* substrate-free Hf$_{0.5}$Zr$_{0.5}$O$_2$ film 6 cation layers thick, cut parallel to the (-111) plane of the monoclinic P21/c crystal, Hf and Zr in alternate planes, bare, doped with 2 La for Hf and 1 O vacancy per 44 Å² cell, dopants in the second cation layer: r2SCAN+rVV10 (remark: not checked against measurements; includes a move of the O vacancy to the surface) mean effective coordination number (ECoN) of La 7.15, average nearest-neighbor bond length of La 2.403 Å, average Bader charge of La 2.13 e, La–La NN distance 3.63 Å, closest La-to-O-vacancy distance 4.65 Å, mean change in the vectors of bonds distant from the dopant sites 0.04 Å
* freestanding (100)-oriented HfO$_2$ thin film 6 cation layers thick, cut from the ferroelectric orthorhombic Pca2_1 phase, polar axis c, 1×2 cell, bare, doped with 2 La for Hf and 1 O vacancy per 51 Å² cell, dopants in the middle layers: r2SCAN+rVV10 (remark: not checked against measurements; the doped film is only metastable) mean effective coordination number (ECoN) of La 6.0, average nearest-neighbor bond length of La 2.380 Å, average Bader charge of La 2.11 e, La–La NN distance 3.46 Å, closest La-to-O-vacancy distance 2.03 Å, mean change in the vectors of bonds distant from the dopant sites 0.15 Å